According to DFT (r2SCAN), CaRhSn$_3$ (I4mm) has a CIE L* of 79, an a* value of -2, a CIELAB b* of 0.00 and a C*$_{ab}$ of 2.
At the r2SCAN+rVV10 level, terbium bismuthide (TbBi) (Fm$\bar{3}$m) shows a CIE L* of 70, an a* value of 0.00, a CIELAB b* of 0.00 and a C*$_{ab}$ of 0.00.
According to DFT (r2SCAN), Sc$_2$Ru$_3$Al$_2$ (C2/m) has a CIE L* of 78, an a* value of -1, a CIELAB b* of 4 and a C*$_{ab}$ of 4.
According to DFT (r2SCAN), Y3RhCu2 (P4/mmm) has a CIE L* of 71, an a* value of 4, a CIELAB b* of 7 and a C*$_{ab}$ of 8.
At the DFT (r2SCAN) level, Fe$_2$Rh$_6$B (Fm$\bar{3}$m) shows a CIE L* of 88, an a* value of 0.00, a CIELAB b* of 4 and a C*$_{ab}$ of 4.
At the DFT (r2SCAN) level, Ba$_2$RhAu (Amm2) shows a CIE L* of 76, an a* value of 0.00, a CIELAB b* of 0.00 and a C*$_{ab}$ of 0.00.
At the DFT (r2SCAN) level, Au$_2$CuAl (C2/m) shows a CIE L* of 81, an a* value of 4, a CIELAB b* of 4 and a C*$_{ab}$ of 5.
At the DFT (r2SCAN) level, YMg$_{15}$ (P$\bar{6}$m2) shows a CIE L* of 93, an a* value of 0.00, a CIELAB b* of 1 and a C*$_{ab}$ of 1.
According to DFT (r2SCAN), Nb$_6$NiRh (Pm$\bar{3}$) has a CIE L* of 85, an a* value of -1, a CIELAB b* of -1 and a C*$_{ab}$ of 1.
At the DFT (r2SCAN) level, Ti$_2$PdPt$_3$ (Cmmm) shows a CIE L* of 80, an a* value of -1, a CIELAB b* of 0.00 and a C*$_{ab}$ of 1.
According to DFT (r2SCAN), Pd$_7$InBi$_2$ (I4/mmm) has a CIE L* of 84, an a* value of 0.00, a CIELAB b* of 6 and a C*$_{ab}$ of 6.
According to DFT (r2SCAN), Nb6IrSb (Pm-3) has a CIE L* of 84, an a* value of 2, a CIELAB b* of 1 and a C*$_{ab}$ of 2.